Computed values

We ran binary-encounter-Bethe (BEB) theory on Hartree-Fock orbitals with an ωB97M-V threshold on gaseous TiCpF3 (name: (cyclopentadienyl)trifluorotitanium) (remark: not checked against measurements; Hartree-Fock's electronic state may differ from DFT's) and found that its electron-impact total ionization cross section (TICS) at 70 eV is 14.5 Å², its electron-impact total ionization cross section (TICS) at 100 eV is 14.9 Å², its electron-impact total ionization cross section (TICS) at 200 eV is 12.8 Å², its electron-impact total ionization cross section (TICS) at 500 eV is 8.02 Å² and its electron-impact total ionization cross section (TICS) at 1000 eV is 5.01 Å².
When gaseous Ge(O)H (name: hydridooxogermanium) is calculated with binary-encounter-Bethe (BEB) theory on Hartree-Fock orbitals with an ωB97M-V threshold (remark: not checked against measurements; its ionization threshold is unsure), the electron-impact total ionization cross section (TICS) at 70 eV is 4.92 Å², the electron-impact total ionization cross section (TICS) at 100 eV is 4.74 Å², the electron-impact total ionization cross section (TICS) at 200 eV is 3.72 Å², the electron-impact total ionization cross section (TICS) at 500 eV is 2.18 Å² and the electron-impact total ionization cross section (TICS) at 1000 eV is 1.32 Å².
We ran binary-encounter-Bethe (BEB) theory on Hartree-Fock orbitals with an ωB97M-V threshold on gaseous Si(OMe)(OEt) (name: ethoxo(methoxo)silicon) (remark: not checked against measurements) and found that its electron-impact total ionization cross section (TICS) at 70 eV is 13.7 Å², its electron-impact total ionization cross section (TICS) at 100 eV is 13.5 Å², its electron-impact total ionization cross section (TICS) at 200 eV is 11.0 Å², its electron-impact total ionization cross section (TICS) at 500 eV is 6.54 Å² and its electron-impact total ionization cross section (TICS) at 1000 eV is 3.99 Å².
We ran binary-encounter-Bethe (BEB) theory on Hartree-Fock orbitals with an ωB97M-V threshold on gaseous SbHMe2 (name: hydridodimethylantimony) (remark: not checked against measurements) and found that its electron-impact total ionization cross section (TICS) at 70 eV is 11.1 Å², its electron-impact total ionization cross section (TICS) at 100 eV is 10.4 Å², its electron-impact total ionization cross section (TICS) at 200 eV is 7.84 Å², its electron-impact total ionization cross section (TICS) at 500 eV is 4.42 Å² and its electron-impact total ionization cross section (TICS) at 1000 eV is 2.63 Å².
When gaseous AlMe3(OH2) (name: aquatrimethylaluminium) is calculated with binary-encounter-Bethe (BEB) theory on Hartree-Fock orbitals with an ωB97M-V threshold (remark: not checked against measurements), the electron-impact total ionization cross section (TICS) at 70 eV is 14.8 Å², the electron-impact total ionization cross section (TICS) at 100 eV is 14.2 Å², the electron-impact total ionization cross section (TICS) at 200 eV is 11.1 Å², the electron-impact total ionization cross section (TICS) at 500 eV is 6.42 Å² and the electron-impact total ionization cross section (TICS) at 1000 eV is 3.87 Å².
We ran binary-encounter-Bethe (BEB) theory on Hartree-Fock orbitals with an ωB97M-V threshold on gaseous CuH(dmap) (name: (1-dimethylamino-2-propoxo)hydridocopper) (remark: not checked against measurements; Hartree-Fock's electronic state may differ from DFT's) and found that its electron-impact total ionization cross section (TICS) at 70 eV is 18.2 Å², its electron-impact total ionization cross section (TICS) at 100 eV is 18.3 Å², its electron-impact total ionization cross section (TICS) at 200 eV is 15.4 Å², its electron-impact total ionization cross section (TICS) at 500 eV is 9.63 Å² and its electron-impact total ionization cross section (TICS) at 1000 eV is 6.01 Å².
When gaseous RhCl2(NH2) (name: amidodichlororhodium) is calculated with binary-encounter-Bethe (BEB) theory on Hartree-Fock orbitals with an ωB97M-V threshold (remark: not checked against measurements; Hartree-Fock's electronic state may differ from DFT's; a ground state's spin is unsure), the electron-impact total ionization cross section (TICS) at 70 eV is 13.2 Å², the electron-impact total ionization cross section (TICS) at 100 eV is 13.0 Å², the electron-impact total ionization cross section (TICS) at 200 eV is 10.5 Å², the electron-impact total ionization cross section (TICS) at 500 eV is 6.27 Å² and the electron-impact total ionization cross section (TICS) at 1000 eV is 3.83 Å².
When gaseous VO(OMe) (name: methoxooxovanadium) is calculated with binary-encounter-Bethe (BEB) theory on Hartree-Fock orbitals with an ωB97M-V threshold (remark: not checked against measurements; its ionization threshold is unsure; Hartree-Fock's electronic state may differ from DFT's), the electron-impact total ionization cross section (TICS) at 70 eV is 9.43 Å², the electron-impact total ionization cross section (TICS) at 100 eV is 9.52 Å², the electron-impact total ionization cross section (TICS) at 200 eV is 8.05 Å², the electron-impact total ionization cross section (TICS) at 500 eV is 5.00 Å² and the electron-impact total ionization cross section (TICS) at 1000 eV is 3.11 Å².
We ran binary-encounter-Bethe (BEB) theory on Hartree-Fock orbitals with an ωB97M-V threshold on gaseous PHMe2 (name: dimethylphosphine) (remark: not checked against measurements) and found that its electron-impact total ionization cross section (TICS) at 70 eV is 9.94 Å², its electron-impact total ionization cross section (TICS) at 100 eV is 9.47 Å², its electron-impact total ionization cross section (TICS) at 200 eV is 7.26 Å², its electron-impact total ionization cross section (TICS) at 500 eV is 4.14 Å² and its electron-impact total ionization cross section (TICS) at 1000 eV is 2.48 Å².
We ran binary-encounter-Bethe (BEB) theory on Hartree-Fock orbitals with an ωB97M-V threshold on gaseous ZnMeEt (name: ethyl(methyl)zinc) (remark: not checked against measurements) and found that its electron-impact total ionization cross section (TICS) at 70 eV is 11.7 Å², its electron-impact total ionization cross section (TICS) at 100 eV is 11.4 Å², its electron-impact total ionization cross section (TICS) at 200 eV is 9.28 Å², its electron-impact total ionization cross section (TICS) at 500 eV is 5.71 Å² and its electron-impact total ionization cross section (TICS) at 1000 eV is 3.57 Å².
We ran binary-encounter-Bethe (BEB) theory on Hartree-Fock orbitals with an ωB97M-V threshold on gaseous VMe3 (name: trimethylvanadium) (remark: not checked against measurements; Hartree-Fock's electronic state may differ from DFT's) and found that its electron-impact total ionization cross section (TICS) at 70 eV is 13.4 Å², its electron-impact total ionization cross section (TICS) at 100 eV is 13.0 Å², its electron-impact total ionization cross section (TICS) at 200 eV is 10.3 Å², its electron-impact total ionization cross section (TICS) at 500 eV is 6.07 Å² and its electron-impact total ionization cross section (TICS) at 1000 eV is 3.69 Å².
We ran binary-encounter-Bethe (BEB) theory on Hartree-Fock orbitals with an ωB97M-V threshold on gaseous MoCl3(NEtMe) (name: trichloro(ethylmethylamido)molybdenum) (remark: not checked against measurements; Hartree-Fock's electronic state may differ from DFT's) and found that its electron-impact total ionization cross section (TICS) at 70 eV is 22.6 Å², its electron-impact total ionization cross section (TICS) at 100 eV is 22.1 Å², its electron-impact total ionization cross section (TICS) at 200 eV is 17.6 Å², its electron-impact total ionization cross section (TICS) at 500 eV is 10.3 Å² and its electron-impact total ionization cross section (TICS) at 1000 eV is 6.25 Å².
We ran binary-encounter-Bethe (BEB) theory on Hartree-Fock orbitals with an ωB97M-V threshold on gaseous GeCl3(NMe2) (name: trichloro(dimethylamino)germane) (remark: not checked against measurements) and found that its electron-impact total ionization cross section (TICS) at 70 eV is 18.9 Å², its electron-impact total ionization cross section (TICS) at 100 eV is 18.3 Å², its electron-impact total ionization cross section (TICS) at 200 eV is 14.4 Å², its electron-impact total ionization cross section (TICS) at 500 eV is 8.35 Å² and its electron-impact total ionization cross section (TICS) at 1000 eV is 5.03 Å².
We ran binary-encounter-Bethe (BEB) theory on Hartree-Fock orbitals with an ωB97M-V threshold on gaseous Rh(OH)2 (name: dihydroxorhodium) (remark: not checked against measurements; Hartree-Fock's electronic state may differ from DFT's) and found that its electron-impact total ionization cross section (TICS) at 70 eV is 8.18 Å², its electron-impact total ionization cross section (TICS) at 100 eV is 8.36 Å², its electron-impact total ionization cross section (TICS) at 200 eV is 7.22 Å², its electron-impact total ionization cross section (TICS) at 500 eV is 4.55 Å² and its electron-impact total ionization cross section (TICS) at 1000 eV is 2.84 Å².
When gaseous SiMe(OMe) (name: methoxo(methyl)silicon) is calculated with binary-encounter-Bethe (BEB) theory on Hartree-Fock orbitals with an ωB97M-V threshold (remark: not checked against measurements), the electron-impact total ionization cross section (TICS) at 70 eV is 10.6 Å², the electron-impact total ionization cross section (TICS) at 100 eV is 10.2 Å², the electron-impact total ionization cross section (TICS) at 200 eV is 8.06 Å², the electron-impact total ionization cross section (TICS) at 500 eV is 4.70 Å² and the electron-impact total ionization cross section (TICS) at 1000 eV is 2.84 Å².
We ran binary-encounter-Bethe (BEB) theory on Hartree-Fock orbitals with an ωB97M-V threshold on gaseous Ir(CO)2 (name: dicarbonyliridium) (remark: not checked against measurements; Hartree-Fock's electronic state may differ from DFT's) and found that its electron-impact total ionization cross section (TICS) at 70 eV is 11.0 Å², its electron-impact total ionization cross section (TICS) at 100 eV is 11.0 Å², its electron-impact total ionization cross section (TICS) at 200 eV is 9.19 Å², its electron-impact total ionization cross section (TICS) at 500 eV is 5.64 Å² and its electron-impact total ionization cross section (TICS) at 1000 eV is 3.49 Å².
When gaseous SbH2(NHMe) (name: dihydrido(methylamido)antimony) is calculated with binary-encounter-Bethe (BEB) theory on Hartree-Fock orbitals with an ωB97M-V threshold (remark: not checked against measurements), the electron-impact total ionization cross section (TICS) at 70 eV is 10.6 Å², the electron-impact total ionization cross section (TICS) at 100 eV is 10.0 Å², the electron-impact total ionization cross section (TICS) at 200 eV is 7.65 Å², the electron-impact total ionization cross section (TICS) at 500 eV is 4.35 Å² and the electron-impact total ionization cross section (TICS) at 1000 eV is 2.60 Å².
When gaseous MnO(OH) (name: hydroxooxomanganese) is calculated with binary-encounter-Bethe (BEB) theory on Hartree-Fock orbitals with an ωB97M-V threshold (remark: not checked against measurements; its ionization threshold is unsure; Hartree-Fock's electronic state may differ from DFT's; spin-contaminated), the electron-impact total ionization cross section (TICS) at 70 eV is 5.98 Å², the electron-impact total ionization cross section (TICS) at 100 eV is 6.22 Å², the electron-impact total ionization cross section (TICS) at 200 eV is 5.56 Å², the electron-impact total ionization cross section (TICS) at 500 eV is 3.63 Å² and the electron-impact total ionization cross section (TICS) at 1000 eV is 2.31 Å².
When gaseous IrCl2(NH2) (name: amidodichloroiridium) is calculated with binary-encounter-Bethe (BEB) theory on Hartree-Fock orbitals with an ωB97M-V threshold (remark: not checked against measurements; Hartree-Fock's electronic state may differ from DFT's), the electron-impact total ionization cross section (TICS) at 70 eV is 14.1 Å², the electron-impact total ionization cross section (TICS) at 100 eV is 13.7 Å², the electron-impact total ionization cross section (TICS) at 200 eV is 11.0 Å², the electron-impact total ionization cross section (TICS) at 500 eV is 6.48 Å² and the electron-impact total ionization cross section (TICS) at 1000 eV is 3.93 Å².
We ran binary-encounter-Bethe (BEB) theory on Hartree-Fock orbitals with an ωB97M-V threshold on gaseous MoOCl(OiPr) (name: chloro(isopropoxo)oxomolybdenum) (remark: not checked against measurements; Hartree-Fock's electronic state may differ from DFT's) and found that its electron-impact total ionization cross section (TICS) at 70 eV is 16.9 Å², its electron-impact total ionization cross section (TICS) at 100 eV is 16.9 Å², its electron-impact total ionization cross section (TICS) at 200 eV is 13.9 Å², its electron-impact total ionization cross section (TICS) at 500 eV is 8.35 Å² and its electron-impact total ionization cross section (TICS) at 1000 eV is 5.12 Å².
We ran binary-encounter-Bethe (BEB) theory on Hartree-Fock orbitals with an ωB97M-V threshold on gaseous CI (name: iodomethylidyne radical) (remark: not checked against measurements) and found that its electron-impact total ionization cross section (TICS) at 70 eV is 6.89 Å², its electron-impact total ionization cross section (TICS) at 100 eV is 6.40 Å², its electron-impact total ionization cross section (TICS) at 200 eV is 4.75 Å², its electron-impact total ionization cross section (TICS) at 500 eV is 2.64 Å² and its electron-impact total ionization cross section (TICS) at 1000 eV is 1.57 Å².
We ran binary-encounter-Bethe (BEB) theory on Hartree-Fock orbitals with an ωB97M-V threshold on gaseous Pt(CO)2(NCMe) (name: (acetonitrile)dicarbonylplatinum) (remark: not checked against measurements; Hartree-Fock's electronic state may differ from DFT's) and found that its electron-impact total ionization cross section (TICS) at 70 eV is 17.8 Å², its electron-impact total ionization cross section (TICS) at 100 eV is 17.8 Å², its electron-impact total ionization cross section (TICS) at 200 eV is 14.7 Å², its electron-impact total ionization cross section (TICS) at 500 eV is 8.98 Å² and its electron-impact total ionization cross section (TICS) at 1000 eV is 5.53 Å².
When gaseous ZrFCl2 (name: dichlorofluorozirconium) is calculated with binary-encounter-Bethe (BEB) theory on Hartree-Fock orbitals with an ωB97M-V threshold (remark: not checked against measurements; Hartree-Fock's electronic state may differ from DFT's), the electron-impact total ionization cross section (TICS) at 70 eV is 10.8 Å², the electron-impact total ionization cross section (TICS) at 100 eV is 10.6 Å², the electron-impact total ionization cross section (TICS) at 200 eV is 8.53 Å², the electron-impact total ionization cross section (TICS) at 500 eV is 5.08 Å² and the electron-impact total ionization cross section (TICS) at 1000 eV is 3.10 Å².
When gaseous AsH2(SMe) (name: (methanethiolato)arsine) is calculated with binary-encounter-Bethe (BEB) theory on Hartree-Fock orbitals with an ωB97M-V threshold (remark: not checked against measurements), the electron-impact total ionization cross section (TICS) at 70 eV is 11.4 Å², the electron-impact total ionization cross section (TICS) at 100 eV is 10.7 Å², the electron-impact total ionization cross section (TICS) at 200 eV is 7.98 Å², the electron-impact total ionization cross section (TICS) at 500 eV is 4.47 Å² and the electron-impact total ionization cross section (TICS) at 1000 eV is 2.66 Å².